DFT results

Q: What does HISS give for a Ga vacancy with added 2 H near the interface of Al2O3 on GaN(0001) (in the GaN, 3.4 Å away from interface 1 with Al2O3, gallium face (0001)) (remark: one site in one model; the defect moves or rebonds away from this site; includes a wider rearrangement of the stack; not checked against measurements)?
A: The binding energy of 2 H relative to free atoms (positive = bound), in charge state +4 before and after is 8.14 eV, the binding energy of 2 H relative to free atoms (positive = bound), in charge state +3 before and after is 8.30 eV, the binding energy of 2 H relative to free atoms (positive = bound), in charge state +2 before and after is 8.51 eV, the binding energy of 2 H relative to free atoms (positive = bound), in charge state +1 before and after is 9.82 eV and the binding energy relative to 2 atomic H (positive if bound), Fermi level at the center of the GaN bandgap is 9.57 eV.